Calculated properties

We ran ωB97M-V/C-PCM//B3LYP-D4 on the aqueous cleavage of the Si-Si bond of SiH(OSiH3)2-SiH3 (a cluster model of silicon's native oxide) by water (helped by H3PO4) (plus 3 explicit H2O, etchant conc. 1 M, proceeding associatively) (remark: this method missed its lab check) and found that its largest free energy barrier at 25 °C measured from the reactants or any preceding minimum is 118.6 kJ mol⁻¹ and its log10 of the Eyring rate constant per bond (s⁻¹) at 25 °C and 1 M etchant is -8.0. We ran harmonic transition-state theory on optB88-vdW//rev-vdW-DF2 on the reaction Rh(hfac)(CO)2* → Rh(CF3C(O)CC(CF3)O)(CO)2* + H* on Rh(111) precovered with 2.5 CH3 per nm² (1.57 nm² cell, hfac: hexafluoroacetylacetonate) (remark: the same calculation in rev-vdW-DF2 missed its lab check on clean surfaces' barriers; the search may have missed a lower arrangement of the layer; may be too fast, as any rise to the separated fragments isn't counted) and found that its log10 of the forward rate constant in s⁻¹ at 200 °C is 0.4, its log10 of the forward rate constant in s⁻¹ at 300 °C is 2.8, its log10 of the forward rate constant in s⁻¹ at 400 °C is 4.4 and its log10(sr) at 300 °C, with sr the reactive sticking coefficient without blocking by the layer is 0.0. We ran r2SCAN on Ti substituting for Si at the coincidence interface of tetragonal MoSi2(110) with Ta-terminated WC-type TaN(0001) (one solute atom per 0.71 nm², matched at 4:9 surface cells, rotated by 0.1°, TaN strained by 2.8% and 2.5%) (remark: not checked against measurements; an idealized interface, with no sites tried inside the TaN) and found that its lowest segregation energy, referenced to a substitutional site in bulk MoSi2 (negative values favour segregation) is -1.08 eV. We ran r2SCAN + T-matrix and Boltzmann transport on S_Sb in zinc-blende GaSb (1E20 defects/cc, defect charge +1, free-carrier scattering off) (remark: this method missed its lab check on dopants that give free carriers; the defect's scattering is probably a little low) and found that its lattice thermal conductivity κL at 200 K is 36.8 W/mK, its lattice thermal conductivity κL at 400 K is 19.7 W/mK and its lattice thermal conductivity κL at 600 K is 13.0 W/mK. We ran RPBE//rev-vdW-DF2 on the reaction Ni(tmeda)Cl2(g) + 8/3 SiH3CH3(g) → NiSi2(s) + tmeda(g) + 2/3 SiHCl3(g) + 4/3 C2H4(g) + 5 H2(g) (tmeda: tetramethylethylenediamine) (remark: this method missed its lab check, putting depositions too far uphill) and found that its ΔEel for the reaction is 0.31 eV, its reaction free energy ΔG(T = 200 °C, pi = 1 bar for each gas) is -2.63 eV, its reaction free energy ΔG(T = 300 °C, pi = 1 bar for each gas) is -3.13 eV and its reaction free energy ΔG(T = 400 °C, pi = 1 bar for each gas) is -3.65 eV. We ran r2SCAN on r2SCAN+rVV10 geometries on the reaction As-Se + HCl → As-Cl + H-Se of one molecule with one As-Se bond in a-As2Se3 (one site selected for a low-lying transition state and product, d(As–Se) = 2.43 Å, ∠As–Se–As = 88°, attacked As with 3 Se neighbors, leaving Se with 2 As) (remark: barely checked against measurements; a learned potential made the glass; probably about 0.2 eV too low, to judge by coupled cluster on molecules; the highest of 2 saddles; a higher saddle may lie on the way) and found that its ETS (vs. free gas + empty glass) is 0.74 eV and its activation barrier ΔE‡ referenced to the molecule's most stable precursor state at the bond is 0.51 eV. We ran r2SCAN ΔSCF on r2SCAN+rVV10 geometries on a Ti atom (in Cl3Ti; bonded to 3 Cl, and to 2 O of the surface) of the adsorbed product of the step TiCl4 → TiCl3* + Cl* on clean MgO(100) (coverage 0.71 × 10¹⁴ cm⁻²) (remark: not checked against measurements; the product may have lower forms; less sure, as electrons probably drifted into a level that the hole pulls down; less sure for a transition metal in a compound) and found that its XPS chemical shift of Ti 2p3/2 vs. Ti bonded to 4 Cl in TiCl4(g) is -3.27 eV and its final-state contribution to the Ti 2p3/2 core-level shift relative to Ti bonded to 4 Cl in gas-phase TiCl4 is -1.42 eV. We ran B3LYP-D4/C-PCM on Si-H oxidation of SiF3-H by ClO⁻(aq) (3 additional explicit water molecules, 1 M etchant, stepwise oxidation) (remark: this method missed its lab check; only the oxidant's O transfer was searched, and its Cl transfer may be much faster) and found that its increase in Gibbs energy at 25 °C across the pair of points setting the barrier in ωB97M-V is 44.8 kJ mol⁻¹. When the reaction Ir(EtCp)(cod)* → Ir(cyclo[CCH2CH2CHCHCH2CH2CH])(EtCp)* + H* on Ir(211) precovered with 5.5 H per nm² (1.82 nm² cell, cod: 1,5-cyclooctadiene) is calculated with harmonic transition-state theory on optB88-vdW//rev-vdW-DF2 (remark: the same calculation in rev-vdW-DF2 missed its lab check on clean surfaces' barriers; the barrier may be far too high, as the path may not begin at the reactant's lowest pose; any barrier to entering the layer is left out; may be too fast, as any rise to the separated fragments isn't counted), the log10(sr) at 300 °C, with sr the reactive sticking coefficient without blocking by the layer is 0.0. We ran PBEsol on the band of the umbrella of CH3 bonded to N (one mode per cell) at the reacting site before the step SiMe3* → SiMe2* + Me* (earlier: SiMe3(NMe2) dissociates at its bond to NMe2) on bare (111)-oriented Al (simulation cell of 1.1 nm²) (remark: such values missed their lab check in r2SCAN+rVV10) and found that its harmonic vibrational frequency is 1347 1/cm. When a Cl atom (bonded to Hf, and to Ti of the surface; one of 3 alike) of intact adsorbed HfCl4 on hydroxyl-covered anatase TiO2(001) with a terminal OH density of 4.7 × 10¹⁴ cm⁻² (coverage 0.78 × 10¹⁴ cm⁻²) is calculated with r2SCAN on r2SCAN+rVV10 geometries (remark: the real surface's full reconstruction is left out), the ground-state QTAIM charge of Cl is -0.67 e, the Bader charge of Cl with the core hole (hole charge included) is 0.03 e, the adsorbate Bader electron gain in the core-hole state (overstates charge transfer) is 0.23 and the spread of the Cl 2p3/2 initial-state shifts across like atoms (highest minus lowest) is 0.16 eV. We ran r2SCAN-D4//ωB97X-D3(BJ) on the gas-phase dissociative electron attachment e⁻ + TeCl(NEt2) → Te(NEt2)⁻ + Cl (remark: not checked against measurements) and found that its thermodynamic threshold energy at 0 K is 1.16 eV.